First-principles data

At the PBEsol + dilute-defect thermodynamics level, Rh2Si in Pnma (0.2 at.% excess Si) (remark: the same calculation in r2SCAN missed its lab check on diffusion in compounds) shows an effective activation energy at 300 °C of diffusion by the Rh vacancy, formation plus migration (along c) of 2.36 eV, an effective activation energy at 300 °C of diffusion by the Si antisite-vacancy pair, formation plus migration (along c) of 1.71 eV, an effective activation energy at 300 °C of diffusion by the Rh interstitial, formation plus migration (along c) of 5.77 eV and an effective activation energy at 300 °C of diffusion by the Si interstitial, formation plus migration (along c) of 3.28 eV.